DFT results

[DFT-HSE06] monoclinic zirconia, silicon–niobium defect pair (Si_Zr–Nb_Zr), charge 0, spin 1/2, about C1 symmetry, nucleus: Zr with 7 O at 2.03 to 2.31 Å, 3.94 Å from the atom with the most spin (remark: not checked against measurements): ⁹¹Zr quadrupole coupling constant CQ = 31.0 MHz, asymmetry parameter η = 0.38